DFT results

PBEsol run on CuAgIn12Bi2 [I4/mmm, no. 139] (remark: doubtful: the cell and its end members may not have kept one structure) finished: E_mix (ref. AgIn6Bi and CuIn6Bi, both P4/mmm) = -1.539 meV/atom